PET-MAD, in a cluster expansion on structures that the potential relaxed and DFT didn't predicts that KCaCu2Sb2 (P-3m1) (pair: Ca K) (remark: for two elements that lie mostly apart) has a disordering temperature T_dis (MLIP-CE) of 2100 K and a T for full site disorder (MLIP-based CE) of 2210 K.
PET-MAD, in a cluster expansion on structures that the potential relaxed and DFT didn't gives Mg3Ta3W2Au4 (P4/mmm) (pair: Ta W) a disordering temperature T_dis (MLIP-CE) of 2020 K, an antisite concentration at 1000 K from a cluster expansion fitted to a machine-learned potential of 7.9 % and an energy of ordering from the cluster expansion of a machine-learned force field of 60 meV atom⁻¹.